{"compound": "Cs2BrI", "space_group": "P4/mmm", "method": "DFT (PBE)", "formation energy [eV/atom]": -1.7}
{"compound": "Fe2Pt3Ni3", "space_group": "P4mm", "system": "-1% uniaxial deformation along [001]", "method": "revTPSS", "net magnetic moment [μB/atom]": 1.2}
{"compound": "palladium diselenide", "space_group": "P63/mmc", "method": "DFT (PBEsol)", "remark": "doubtful: it includes the strain energy of another functional's geometry", "energy relative to the pyrite structure [meV/atom]": 227.9}
{"compound": "GaAl4P5", "space_group": "Imm2", "method": "DFT (r2SCAN)", "calculated band gap [eV]": 1.9}
{"compound": "PbSi7C8", "space_group": "Pm", "method": "PET-OMAD-S+D3(BJ) (machine-learned potential)", "lowest optical phonon at the zone centre (negative if imaginary) [cm⁻¹]": 79.53}
{"compound": "InGaSb2", "space_group": "P3m1", "method": "DFT (PBEsol)", "bulk modulus [GPa]": 45}
{"compound": "Nb2AsP", "space_group": "P1", "method": "DFT (r2SCAN)", "calculated band gap [eV]": 0.0}
{"compound": "NiRu2", "space_group": "I4/mmm", "method": "WC", "density of states within about 0.2 eV of the Fermi level [states/eV per atom]": 1.205, "mean Fermi velocity [10⁵ m/s]": 3.813}
{"compound": "SnHfS2Se2", "space_group": "P2/m", "method": "PBE+D3(BJ)", "volume [Å³/atom]": 24}
{"compound": "CaMgMn2Bi4", "space_group": "Pmm2", "method": "DFT (PBEsol)", "volume [Å³/atom]": 25}
{"compound": "ZrVSiGe", "space_group": "Pmm2", "system": "constrained to the ZrTiSiGe lattice", "method": "DFT (PBEsol)", "density of states within about 0.2 eV of the Fermi level [states/eV per atom]": 0.617}
{"compound": "Fe3Co4Ni5", "space_group": "P2/m", "method": "MEAM (force field)", "lowest optical phonon at the zone centre (negative if imaginary) [cm⁻¹]": 108.8}
{"compound": "CCTO (calcium copper titanate)", "method": "DFT (PBE)", "net magnetic moment [μB/atom]": 0.1}
{"compound": "Ge7Si", "space_group": "P3m1", "method": "GFN1-xTB (tight binding)", "remark": "without LO-TO splitting", "highest zone-center phonon frequency [cm-1]": 316}
{"compound": "Ga2PAs", "space_group": "Cm", "system": "+3.6% biaxial strain in the (010) plane, other dimensions held", "method": "GFN1-xTB (tight binding)", "energy relative to the unstrained cell [meV/atom]": 26.08, "mean in-plane stress, positive in tension [GPa]": 4.351}
{"compound": "CoCu", "space_group": "Pm-3m", "system": "at 10 GPa", "method": "r2SCAN+rVV10", "density of states within about 0.2 eV of the Fermi level [states/eV per atom]": 0.758, "mean Fermi velocity [10⁵ m/s]": 4.062, "spin polarisation near the Fermi level [%]": -61.98, "largest spin moment on one atom [μB]": 1.702}